First-principles data

## a free-standing (100) film of 4 cation layers cut from non-polar orthorhombic (Pbcn) ZrO2, indexed on a 5.0 × 5.6 × 5.2 Å cell, bare
r²SCAN+rVV10 results
remark: not checked against measurements
parent-crystal ΔE vs. bulk monoclinic (P21/c): 142.5 meV per cation